First-principles data

TaNiCo4 [F-43m] / PBEsol (remark: without LO-TO splitting) / highest-frequency Γ mode without LO–TO splitting 426 1/cm
Hf2SnS4TeSe [Cm, no. 8] / rVV10 (remark: without LO-TO splitting) / highest-frequency Γ mode without LO–TO splitting 304 1/cm
BaCuZnGa [R3m, no. 160] / PBEsol (remark: without LO-TO splitting) / highest-frequency Γ mode without LO–TO splitting 211 1/cm
ordered AuBr0.5I0.5 [P-421m, no. 113], at 0.5 GPa / rVV10 (remark: without LO-TO splitting) / highest-frequency Γ mode without LO–TO splitting 215 1/cm
D022 niobium trialuminide, -0.5% uniaxial strain along [100] / r²SCAN (remark: without LO-TO splitting) / highest-frequency Γ mode without LO–TO splitting 368 1/cm
K5NaO2Po [P4/mmm] / r²SCAN (remark: without LO-TO splitting) / highest-frequency Γ mode without LO–TO splitting 423 1/cm
CaPtMnSi2 [I-4m2, no. 119] / HSE06 (remark: without LO-TO splitting) / highest-frequency Γ mode without LO–TO splitting 372 1/cm
BaSr2Te3 [P-3m1, no. 164] / PBEsol (remark: without LO-TO splitting) / highest-frequency Γ mode without LO–TO splitting 150 1/cm
Pd2In3 [P-3m1, no. 164], -2.4% biaxial strain in the (0001) plane, other dimensions held / r²SCAN (remark: doubtful: the k-mesh, or the interpolation on it, may be too coarse; without LO-TO splitting) / highest-frequency Γ mode without LO–TO splitting 196 1/cm
Nb2IrPt5 [I4/mmm, no. 139] / PBEsol (remark: without LO-TO splitting) / highest-frequency Γ mode without LO–TO splitting 174 1/cm
BeAg2Br4 [I-42m, no. 121] / PET-OMAD-S (machine-learned potential) (remark: without LO-TO splitting) / highest-frequency Γ mode without LO–TO splitting 479 1/cm
MgMoO4 (magnesium molybdate) [I41/amd, no. 141] / rVV10 (remark: without LO-TO splitting) / highest-frequency Γ mode without LO–TO splitting 921 1/cm
L12 TiPd3 [Pm-3m], +0.75% biaxial strain in the (111) plane / HSE06 (remark: without LO-TO splitting) / highest-frequency Γ mode without LO–TO splitting 217 1/cm
ordered Hf0.5Zr0.5O2 [Cmmm, no. 65], +1.5% biaxial strain in the (100) plane / r²SCAN (remark: without LO-TO splitting) / highest-frequency Γ mode without LO–TO splitting 775 1/cm
TiAu2Cu [P4mm] / PBEsol (remark: without LO-TO splitting) / highest-frequency Γ mode without LO–TO splitting 225 1/cm
PdAuIn2 [P-3m1, no. 164], +3% biaxial strain in the (0001) plane / HSE06 (remark: without LO-TO splitting) / highest-frequency Γ mode without LO–TO splitting 201 1/cm
KLiMg3O4 [Cm, no. 8] / PBEsol (remark: without LO-TO splitting) / highest-frequency Γ mode without LO–TO splitting 641 1/cm
Rb2Cd2F4BrCl [I4mm] / r²SCAN (remark: without LO-TO splitting) / highest-frequency Γ mode without LO–TO splitting 426 1/cm
Pb2Ge2STe3 [R3m, no. 160] / HSE06 (remark: without LO-TO splitting) / highest-frequency Γ mode without LO–TO splitting 205 1/cm
Pt3S2Se4 [P3m1] / optB88-vdW (remark: without LO-TO splitting) / highest-frequency Γ mode without LO–TO splitting 305 1/cm
LiCa2PSe [P4/mmm, no. 123], -1.5% biaxial strain in the (001) plane / PBEsol (remark: without LO-TO splitting) / highest-frequency Γ mode without LO–TO splitting 714 1/cm
IrPTe [P213, no. 198] / PET-OMAD-S (machine-learned potential) (remark: without LO-TO splitting) / highest-frequency Γ mode without LO–TO splitting 372 1/cm
Ni3In2Se2 [R-3m, no. 166], -1.5% biaxial strain in the (11-20) plane / PET-OMAD-S (machine-learned potential) (remark: without LO-TO splitting) / highest-frequency Γ mode without LO–TO splitting 340 1/cm
IrTiCu6 [P4/mmm] / PBEsol (remark: without LO-TO splitting) / highest-frequency Γ mode without LO–TO splitting 252 1/cm